InGaZnO₄ in P2/m, monoclinic, substitutional Se impurity at the O site (SeO), Ga and Zn ordered in rows, charge +1, spin 1/2, on the O site with 2 Ga and 2 Zn at a mean 2.03 Å, about Cs symmetry, nucleus: In with 6 O at 2.13 to 2.25 Å, 4.65 Å from the atom with the most spin, mean of 2 alike | DFT-HSE06 (remark: this charge is never the stable one) | indium-115 quadrupole coupling constant eQV_zz/h: 205 MHz | electric field gradient asymmetry parameter: 0.53 | ∫(ρ↑ − ρ↓) dV over the atom's Voronoi cell: 0.000 electrons | s-orbital spin population in the atom's PAW sphere: -0.001 electrons | d contribution to the site's PAW-sphere spin magnetisation: 0.001 electrons
bixbyite In₂O₃ in Ia3̄, cubic, substitutional Ge impurity at the In site complexed with a substitutional N impurity at the O site (GeIn–NO), charge +3, spin 1/2, on the In site with 6 O at a mean 2.19 Å, about C1 symmetry, nucleus: In with 5 O at 2.12 to 2.15 Å, 2.88 Å from the atom with the most spin | DFT-HSE06 | indium-115 quadrupole coupling constant eQV_zz/h: 239 MHz | electric field gradient asymmetry parameter: 0.37 | ∫(ρ↑ − ρ↓) dV over the atom's Voronoi cell: 0.002 electrons | s-orbital spin population in the atom's PAW sphere: -0.001 electrons | d contribution to the site's PAW-sphere spin magnetisation: 0.001 electrons